First-principles data

Formula  Space group  Case  Functional  Vacuum work function [eV]  measured
Au2Nb(11-20) slab  P6/mmm  slab thickness = 9.2 Å  PBEsol  5.2  -
In2S2Se  -  neutral missing Se atom (V_Se) in a sheet, supercell of 35 atoms  r2SCAN+SOC  5.2  -
Sc3Ru3BP2  P-62m  (10-10) surface, 16.9 Å film  r2SCAN  3.6  -
chromium aluminum carbide(11-20) slab  R-3m  slab thickness = 7.0 Å  LDA  4.0  -
NiBaGe(100) slab  Pnma  slab thickness = 11.7 Å  LDA  2.9  -
Al2Sr(11-20) slab  P6/mmm  slab thickness = 6.9 Å  r2SCAN  3.6  -
PuRh3  Pm-3m  (111) surface, 9.1 Å film  HSE06  3.9  -
Al3Dy  -  (111)-oriented slab, ~7 Å thick, outermost Dy replaced by La  HSE06  3.0  -
TbLiSe2(10-10) slab  R-3m  slab thickness = 3.5 Å  PBEsol  4.9  -
Ga2Gd(11-20) slab  P6/mmm  slab thickness = 8.4 Å  HSE06  4.3  -
Rh8W  -  (110)-oriented slab, ≈11-Å-thick layer, film plane {100} in the underlying cubic frame  LDA  5.2  -
Pd2NiAu  R-3m  (10-10) surface, 4.0 Å film  r2SCAN  5.0  -
Cu5Ag(010) slab  Cmmm  slab thickness = 10.9 Å  r2SCAN  4.6  -
GaRhLa(11-20) slab  P63/mmc  slab thickness = 4.4 Å  HSE06  2.9  -
L12 Tl3Yb(111) slab  -  slab thickness = 10.9 Å  r2SCAN+rVV10  3.8  -
molybdenum digermanide(0001) slab  P6222  slab thickness = 11.2 Å  HSE06  4.1  -
CuAuSrGe2(100) slab  I-4m2  slab thickness = 10.9 Å  PBEsol+SOC  4.0  -
NbNi3  P63/mmc  (0001) surface, 6.4 Å film  HSE06  4.9  -
D03 Fe3Ge(110) slab  -  slab thickness = 4.0 Å  HSE06  4.3  -
PdCrP(10-10) slab  P-62m  slab thickness = 5.5 Å  rev-vdW-DF2+SOC  4.5  -
barium hexaboride(110) slab  Pm-3m  slab thickness = 9.0 Å  PBEsol  4.6  BaB6 (Pm-3m): work function 3.45 eV (thermionic emission)
BaLaPd2P2  P-3m1  (11-20) surface, 6.3 Å film  HSE06  3.5  -
WNb(010) slab  Cmmm  slab thickness = 9.1 Å  LDA+SOC  4.8  -
InCuAg2S4(100) slab  I-4  slab thickness = 14.0 Å  HSEsol  5.8  -